First-principles data

| formula | space group | system | theory | result |
|---|---|---|---|---|
| orthorhombic BaCuP<sub>2</sub>Sr | Cmc2<sub>1</sub>, No. 36 | ε<sub>biax</sub> = -1% in the (001) plane | DFT-r2SCAN | maximum first-shell Sr–neighbour separation r<sub>max</sub> 3.385 Å; strain component in the direction normal to (001) 1.100 % |
| orthorhombic BaF<sub>6</sub>PbSr | Imm2, No. 44 | -2% [100] uniaxial strain | DFT-HSE06 | maximum first-shell Sr–neighbour separation r<sub>max</sub> 2.540 Å; mean lateral strain ε<sub>lat</sub> 0.628 % |
| monoclinic CrFeO<sub>6</sub>Sr<sub>4</sub> | C2/m, No. 12 | -1.6% [001] uniaxial strain | DFT-r2SCAN | maximum first-shell Sr–neighbour separation r<sub>max</sub> 2.650 Å; mean lateral strain ε<sub>lat</sub> 0.467 % |
| α-strontium metasilicate | - | +1.2% [010] uniaxial strain | DFT-r2SCAN | maximum first-shell Sr–neighbour separation r<sub>max</sub> 2.760 Å; mean lateral strain ε<sub>lat</sub> -0.325 % |
| monoclinic Ca<sub>2</sub>CdMgP<sub>4</sub>Sr<sub>2</sub> | Cm, No. 8 | +2% [100] uniaxial strain | DFT-r2SCAN | maximum first-shell Sr–neighbour separation r<sub>max</sub> 3.254 Å; mean lateral strain ε<sub>lat</sub> -0.704 % |
| orthorhombic strontium pyroniobate (Sr<sub>2</sub>Nb<sub>2</sub>O<sub>7</sub>) | Cmc2<sub>1</sub>, No. 36 | -1% [100] uniaxial strain | DFT-r2SCAN | maximum first-shell Sr–neighbour separation r<sub>max</sub> 3.063 Å; mean lateral strain ε<sub>lat</sub> 0.414 % |
| SrAg2SnS3Se | P1 | +1.5% uniaxial strain along [010] | DFT-HSE06 | maximum first-shell Sr–neighbour separation r<sub>max</sub> 3.570 Å; mean lateral strain ε<sub>lat</sub> -0.472 % |
| monoclinic LaN<sub>4</sub>Sr<sub>5</sub> | C2/m, No. 12 | ε<sub>biax</sub> = +1% in the (100) plane | DFT-r2SCAN | maximum first-shell Sr–neighbour separation r<sub>max</sub> 2.779 Å |
| SrTaNO2 | Ima2 | -4.5% biaxial strain in the (001) plane | DFT-HSE06 | maximum first-shell Sr–neighbour separation r<sub>max</sub> 3.308 Å; strain component in the direction normal to (001) 6.564 % |
| orthorhombic CaNb<sub>2</sub>O<sub>6</sub>Sr | Pmn2<sub>1</sub>, No. 31 | +0.75% [010] uniaxial strain | DFT-r2SCAN | maximum first-shell Sr–neighbour separation r<sub>max</sub> 2.778 Å; mean lateral strain ε<sub>lat</sub> -0.247 % |
| orthorhombic BaBi<sub>4</sub>Cd<sub>4</sub>S<sub>2</sub>Sr<sub>3</sub> | Amm2, No. 38 | external pressure of 1.5 GPa | DFT-r2SCAN | maximum first-shell Sr–neighbour separation r<sub>max</sub> 2.872 Å; ΔV/V -3.456 % |
| SrHgGeSe4 | Ama2 | at 3 GPa | DFT-r2SCAN | maximum first-shell Sr–neighbour separation r<sub>max</sub> 3.241 Å; ΔV/V -7.412 % |